DFT results

We ran r2SCAN meta-GGA on Bi on Hf's site in HfB2 [P6/mmm] and found that its q_Bader(Bi) is 0.99 e, its local magnetic moment on Bi is 0 μB, its defect relaxation volume is 9.8 Å³, its d_min(Bi-B) is 2.59 Å and its d_min(Bi-Hf) is 3.14 Å.

We ran r2SCAN meta-GGA on an extra Bi atom in amorphous Ta75Si25 (relaxed from the largest voids, mean over sites) (remark: a learned potential made the glass) and found that its Bader charge of Bi at the saddle point of the lowest-barrier hop is -0.73 e, its V_Bader(Bi) at the lowest-barrier saddle point is 23.8 Å³, its magnetic moment of Bi at the easiest hop's saddle is 0 μB and its minimum Bi–neighbour separation at the saddle point of the most facile hop is 2.69 Å.